DFT results

formula	system	functional	remark	frozen-fragment dissociation energy for loss of neutral SiF$_3$ [eV]
Si(100)-(2×1), with one H on each dimer atom, then modified (added HF: 3.4 per nm²)	recoil ejection of SiF3 from the surface, kick along the outward normal to the group SiF3 as a whole, which has 1 Si-Si bond to the surface and whose Si lies 1.08 Å below the highest atom, 1.18 nm² cell at 0 K	HSE06 on r2SCAN geometries	the same calculation in r2SCAN missed its lab check on differences between elements' cohesive energies	3.18